Calculated properties

An isolated sheet of rhombohedral Al2SeS [R3m, rhombohedral] (2-layer slab) was studied in PBE+D3 (remark: doubtful), where its ionisation energy equals 5.79 eV.
Within hybrid DFT (HSE06), a sheet of Janus SnSSe [P3m1] (2 layers) (remark: doubtful) is found to have an ionisation energy of 6.87 eV.